Computed values

According to r2SCAN meta-GGA, Ta7Mg2H11 [C2] (element: H) has an average binding energy of the H atoms of 0.47 eV/atom, a volume change upon hydrogen uptake relative to the hydrogen-free structure of 13.7 % and an energy above competing phases after complete H removal of 146 meV/atom.

At the r2SCAN meta-GGA level, perovskite PdSrH3 (element: H) shows an average binding energy of the H atoms of 0.61 eV/atom, a volume change upon hydrogen uptake relative to the hydrogen-free structure of 10.0 %, an energy above competing phases after complete H removal of 73 meV/atom, a magnitude of the volume expansion relative to the H-free host of 10.0 % and a mean hydrogen binding energy of 0.61 eV.

According to r2SCAN meta-GGA, SnMn3H [Pm-3m] (element: H) has an average binding energy of the H atoms of 0.27 eV/atom, a volume change upon hydrogen uptake relative to the hydrogen-free structure of -4.4 %, an energy above competing phases after complete H removal of -18 meV/atom, a magnitude of the volume expansion relative to the H-free host of 4.4 % and a mean hydrogen binding energy of 0.27 eV.